DFT results

1. H2O2* on Ir(111): detailed balance with unit sticking on optB88-vdW//rev-vdW-DF2 (remark: the same calculation in rev-vdW-DF2 missed its lab check on binding energies) log10 k_des (s⁻¹) at 200 °C 9.0, log10 k_des (s⁻¹) at 300 °C 10.1, log10 k_des (s⁻¹) at 400 °C 10.9
2. amorphous InGaO_x (In/Ga = 3/1), In atom (bonded to 5 O at 2.10 to 2.17 Å), quenched structure 4, no defects: LAK on r2SCAN geometries (remark: such values missed their lab check, which had only other elements; a learned potential made the glass) quadrupole coupling constant C_Q of ¹¹⁵In 184 MHz